Computed values

Boltzmann equation in r2SCAN+U run on Mg3NiO4 (space group Pm-3m) finished: wave-like tunneling fraction of the lattice thermal conductivity at room temperature from the Boltzmann transport equation with r2SCAN+U = 2.00 %, mean phonon Γ/ω (r2SCAN+U, 300 K) = 0.9 %
Boltzmann equation in r2SCAN+U run on CeNiTeO6 (space group P42nm) finished: wave-like tunneling fraction of the lattice thermal conductivity at room temperature from the Boltzmann transport equation with r2SCAN+U = 10.53 %, mean relative phonon linewidth at room temperature (BTE, r2SCAN+U) = 2.31 %
Boltzmann equation in r2SCAN+U run on NiSeO4 (space group Cmcm) finished: wave-like tunneling fraction of the lattice thermal conductivity at room temperature from the Boltzmann transport equation with r2SCAN+U = 2.25 %, mean relative phonon linewidth at room temperature (BTE, r2SCAN+U) = 1.64 %
Boltzmann equation in r2SCAN+U run on CuTi2O2(PO4)2 (space group P2_1/c) finished: wave-like tunneling fraction of the lattice thermal conductivity at room temperature from the Boltzmann transport equation with r2SCAN+U = 18.00 %, mean relative phonon linewidth at room temperature (BTE, r2SCAN+U) = 2.30 %
Boltzmann equation in r2SCAN+U run on perovskite GdMnO3 finished: wave-like tunneling fraction of the lattice thermal conductivity at room temperature from the Boltzmann transport equation with r2SCAN+U = 7.25 %, mean phonon Γ/ω (r2SCAN+U, 300 K) = 1.9 %
Boltzmann equation in r2SCAN+U run on DyCrO3 (space group Pnma) finished: wave-like tunneling fraction of the lattice thermal conductivity at room temperature from the Boltzmann transport equation with r2SCAN+U = 3.56 %, mean relative phonon linewidth at room temperature (BTE, r2SCAN+U) = 1.41 %
Boltzmann equation in r2SCAN+U run on Mg3Cr2O7 (space group Cmc21) finished: wave-like tunneling fraction of the lattice thermal conductivity at room temperature from the Boltzmann transport equation with r2SCAN+U = 17.57 %, mean relative phonon linewidth at room temperature (BTE, r2SCAN+U) = 2.20 %
Boltzmann equation in r2SCAN+U run on NiV2O6 (space group C2/c) finished: wave-like tunneling fraction of the lattice thermal conductivity at room temperature from the Boltzmann transport equation with r2SCAN+U = 16.00 %, mean relative phonon linewidth at room temperature (BTE, r2SCAN+U) = 3.00 %
Boltzmann equation in r2SCAN+U+rVV10 run on ilmenite-type TiSnO3 (space group R-3) finished: wave-like tunneling fraction of the lattice thermal conductivity at room temperature from the Boltzmann transport equation with r2SCAN+U = 2.72 %, mean relative phonon linewidth at room temperature (BTE, r2SCAN+U) = 2.76 %, κl,avg (300 K, phonon BTE, r2SCAN+U) = 11.84 W m⁻¹ K⁻¹
Boltzmann equation in r2SCAN+U run on Mg2FeNb2O8 (space group C2/c) finished: wave-like tunneling fraction of the lattice thermal conductivity at room temperature from the Boltzmann transport equation with r2SCAN+U = 13.00 %, mean relative phonon linewidth at room temperature (BTE, r2SCAN+U) = 1.80 %
Boltzmann equation in r2SCAN+U run on CuNb2O6 (space group Pbcn) finished: wave-like tunneling fraction of the lattice thermal conductivity at room temperature from the Boltzmann transport equation with r2SCAN+U = 14.35 %, mean relative phonon linewidth at room temperature (BTE, r2SCAN+U) = 1.99 %
Boltzmann equation in r2SCAN+U run on fingerite (Cu11V6O26) finished: wave-like tunneling fraction of the lattice thermal conductivity at room temperature from the Boltzmann transport equation with r2SCAN+U = 30.56 %, mean relative phonon linewidth at room temperature (BTE, r2SCAN+U) = 3.39 %
Boltzmann equation in r2SCAN+U+rVV10 run on ilmenite-type ZnTiO3 (space group R-3) finished: wave-like tunneling fraction of the lattice thermal conductivity at room temperature from the Boltzmann transport equation with r2SCAN+U = 7.28 %, lattice thermal conductivity along the least conductive direction at room temperature (BTE, r2SCAN+U) = 6.21 W m⁻¹ K⁻¹, r2SCAN+U Boltzmann-transport phonon thermal conductivity anisotropy factor (highest/lowest direction) at room temperature = 1.20, mean relative phonon linewidth at room temperature (BTE, r2SCAN+U) = 2.84 %, directionally averaged lattice thermal conductivity κ_lat at room temperature from r2SCAN+U with van der Waals corrections = 7.04 W m⁻¹ K⁻¹
Boltzmann equation in r2SCAN+U run on AlWO4 (space group C2/m) finished: wave-like tunneling fraction of the lattice thermal conductivity at room temperature from the Boltzmann transport equation with r2SCAN+U = 1.00 %, r2SCAN+U Boltzmann-transport phonon thermal conductivity anisotropy factor (highest/lowest direction) at room temperature = 2.36, lattice thermal conductivity along the least conductive direction at room temperature (BTE, r2SCAN+U) = 18.73 W m⁻¹ K⁻¹, mean relative phonon linewidth at room temperature (BTE, r2SCAN+U) = 0.90 %, average lattice thermal conductivity at room temperature (r2SCAN+U) = 32.3 W m⁻¹ K⁻¹
Boltzmann equation in r2SCAN+U run on Zn2CoTeO6 (space group C2/c) finished: wave-like tunneling fraction of the lattice thermal conductivity at room temperature from the Boltzmann transport equation with r2SCAN+U = 3.03 %, mean relative phonon linewidth at room temperature (BTE, r2SCAN+U) = 1.73 %
Boltzmann equation in r2SCAN+U run on KNiAsO4 (space group R-3) finished: wave-like tunneling fraction of the lattice thermal conductivity at room temperature from the Boltzmann transport equation with r2SCAN+U = 4.85 %, mean phonon Γ/ω (r2SCAN+U, 300 K) = 1.9 %